Calculated properties

According to r2SCAN+rVV10, the etch step *TiF2 + HCl(g) → *TiF2-Cl + H (on 1 O) (HCl splitting its H-Cl bond) on fluorinated anatase TiO2(101) surface with terminal and bridging F densities of 5.2 and 5.2 nm⁻² (in-plane cell area of 1.16 nm²) (remark: charges from the smooth valence density) has a total Bader charge of the gas-derived atoms at the transition state of 0.06 e and a total Bader charge of the gas-derived atoms in the adsorbed product state of 0.22 e.
At the PBEsol on HSE06 geometries level, Sc on Si's site next to interstitial F in 4H-SiC (space group P63mc) (4H polytype, charge -1, spin 1/2, on the quasi-cubic site of Si, about C1 symmetry, nucleus: Si with 4 C at 1.81 to 1.88 Å, 1.81 Å from the atom with the most spin) (remark: this charge is never the stable one; the isotropic part lacks core polarization) shows a ²⁹Si isotropic hyperfine coupling constant of 17.7 MHz and a ²⁹Si dipolar hyperfine coupling T (A∥ = a_iso + 2T) of -1.61 MHz.
According to a mean-field microkinetic model on RPBE//rev-vdW-DF2 (worse than guessing on published processes), thermal ALD of CuAl on Al/Cu-terminated η2-CuAl(001) (axes b < c < a) from Cu(hfac)(cod), then AlH(CH3)2 (doses: 10 Pa for 2 s then 100 Pa for 10 s, with 5 s purges, cod: 1,5-cyclooctadiene, hfac: hexafluoroacetylacetonate) (remark: this model missed its lab check; the precursor already loosens a ligand as it lands; the model has no sink for the precursor's carbon, so any that stays limits growth; some by-products' volatility is assumed; saturation is unsure, as dense layers rebuild the surface; the cycles deposit an excess of the co-reactant's metal, off the film's composition, with solid Al2O3 favoured; the co-reactant alone keeps depositing its own metal) has a net areal density of Al atoms added per cycle at 400 °C of 210000 atoms/nm² and a net areal density of Cu atoms added per cycle at 400 °C of 0.17 atoms/nm².
According to transition-state theory on PBE0-D3(BJ) on r2SCAN+rVV10 geometries, one Cl2 molecule in GeS2 in the amorphous state (remark: not checked against measurements; a learned potential made the glass; for the intact gas, which may also react with the glass; uncertain by an order of magnitude or more; a real film may be far more permeable; in some cells the gas reacts beyond the saddle, or the barrier is only a lower bound for its path, or one of the path's saddles is unconfirmed, so the barrier may be too low) has a log10 P (P in mol m⁻¹ s⁻¹ Pa⁻¹, dilute gas, 200 °C, median of 5 cells) of -21.8 and a log10 P (P in mol m⁻¹ s⁻¹ Pa⁻¹, dilute gas, 400 °C, median of 5 cells) of -20.0.
At the harmonic transition-state theory on RPBE//rev-vdW-DF2 level, the reaction cyclo[CCHCHCHCH]* → CHCHCHCHC* on Si-terminated hexagonal MoSi2(10-11) shows a log10 of the rate constant of the forward reaction in s⁻¹ at 200 °C of -0.7, a log10 of the rate constant of the forward reaction in s⁻¹ at 300 °C of 1.7, a log10 of the rate constant of the forward reaction in s⁻¹ at 400 °C of 3.4 and a log10(k_rev/s⁻¹) at 300 °C of -0.3.
According to LAK ΔSCF on r2SCAN geometries, an O atom (neighbours In at 2.12 Å (which has 5 O), In at 2.16 Å (5 O), In at 2.20 Å (6 O), In at 2.24 Å (5 O); 2.73 Å from the defect) at an O vacancy holding one H (charge -1; as H on metal; the missing O was bonded to 4 In; nearest metals In at 2.1 Å, In at 2.1 Å, In at 2.5 Å, In at 2.6 Å and In at 2.8 Å) in a-InGaZnO (In:Ga:Zn = 3:1:1) (remark: not checked against measurements; a learned potential made the glass; it may ionize in a larger cell; metals trap two of the electrons, and in HSE06 such forms are almost never as stable as charge +1; without the cell's charged background, about 0.2 eV higher per unit of positive charge) has an O 1s core-level binding energy shift relative to the O average in the defect-free film of -0.61 eV.
According to harmonic transition-state theory on r2SCAN+rVV10//rev-vdW-DF2, the reaction Al(EtCp)I2* → AlI2* + (EtCp)* on Al-terminated Ni2Al3(10-11) (remark: the same calculation in rev-vdW-DF2 missed its lab check on barriers; an adsorbate's ring lies on the surface, and has nearly left its metal) has a log10 of the rate constant of the forward reaction in s⁻¹ at 200 °C of 8.1, a log10 of the rate constant of the forward reaction in s⁻¹ at 300 °C of 8.9 and a log10 of the rate constant of the forward reaction in s⁻¹ at 400 °C of 9.4.
At the binary-encounter-Bethe (BEB) theory on G0W0 levels//ωB97X-D3(BJ) level, gaseous CHCl2Br (name: bromodichloromethane) (remark: not checked against measurements) shows a total electron impact ionisation cross-section at 100 eV of 12.5 Å², a total electron impact ionisation cross-section at 200 eV of 9.57 Å², a total electron impact ionisation cross-section at 500 eV of 5.45 Å² and a total electron impact ionisation cross-section at 1000 eV of 3.26 Å².